Simulation summary

AlNbO4 (#119) (input structure in space group I-4m2) was studied in r2SCAN, where its softest optical mode frequency at q = 0 (negative if unstable) equals 175.1 cm-1, its average high-frequency dielectric constant equals 4.539, its isotropically averaged refractive index n(λ → ∞) equals 2.131 and its optical anisotropy Δn (n_e − n_o) equals 0.009. Within PET-OMAD-S (machine-learned potential), V5Mo (P-3m1) (+2.4% biaxial strain in the (0001) plane) is found to have a softest optical mode frequency at q = 0 (negative if unstable) of 149.5 cm-1. Within r2SCAN, Y2RuTe (#166) is found to have a softest optical mode frequency at q = 0 (negative if unstable) of 88.12 cm-1. ReAg8 (#139) (same cell size and shape as RePt8) was studied in MACE-MPA-0 (machine-learned potential), where its softest optical mode frequency at q = 0 (negative if unstable) equals 108.7 cm-1. Within PBEsol, Li6S2Se (I4/mmm) (+1.5% biaxial strain in the (001) plane, other dimensions held) is found to have a softest optical mode frequency at q = 0 (negative if unstable) of 115.4 cm-1, an average high-frequency dielectric constant of 4.097, an isotropically averaged refractive index n(λ → ∞) of 2.024 and an optical anisotropy Δn (n_e − n_o) of -0.003. Ti2SiC (#123) (under uniaxial strain of -0.5% in the [100] direction) was studied in LDA, where its softest optical mode frequency at q = 0 (negative if unstable) equals 75.84 cm-1. Within HSE06, KAlSiO4 (I-4) is found to have a softest optical mode frequency at q = 0 (negative if unstable) of 78.02 cm-1. Within PET-MAD-S 1.6+D3(BJ) (machine-learned potential), CuZnCl3 (Cmc21) is found to have a softest optical mode frequency at q = 0 (negative if unstable) of -64.88 cm-1. Within PBEsol, Ta2GaC MAX phase (#194) ((0001) in-plane biaxial strain of +2.4%) is found to have a softest optical mode frequency at q = 0 (negative if unstable) of 64.06 cm-1. CaCd2PdPt (Cmcm) (on the lattice of CaMg2PdPt) was studied in r2SCAN, where its softest optical mode frequency at q = 0 (negative if unstable) equals 17.30 cm-1. Within r2SCAN, Fr2LuAgBr6 (#225) (under uniaxial strain of -0.75% in the [110] direction) is found to have a softest optical mode frequency at q = 0 (negative if unstable) of 25.07 cm-1, an average high-frequency dielectric constant of 3.441 and an isotropically averaged refractive index n(λ → ∞) of 1.855. Rb2AuCl (#160) was studied in r2SCAN, where its softest optical mode frequency at q = 0 (negative if unstable) equals 52.48 cm-1.